Calculations on the reaction O-H* + Ru(tmm)(CO)3 → O-Ru(CO)3(tmm·H)* (Ru(tmm)(CO)3 = tricarbonyl(trimethylenemethane)ruthenium) at a full inhibitor layer of benzoic acid (bound by PhCOOH + OH* → C7H5O2* + H2O; 0.7 per nm²) on methylated amorphous SiO2 with 2.8 Si-CH3/nm² and 1.4 OH/nm² (model of SiOCH) (surface cell area 1.45 nm²) with r2SCAN+rVV10 (remark: not checked against measurements; one patch of a glass that a learned potential made; the slab may have a lower form) yield an energy of the transition state with respect to the separated reactants of 1.27 eV, an ETS − EIS, with the adsorbed state as initial state (IS) of 1.87 eV, an inhibitor-induced shift in transition-state energy (inhibited minus uninhibited surface, each at its best site) of 0.82 eV and a reaction energy to the adsorbed products, relative to the separated reactants of 0.39 eV.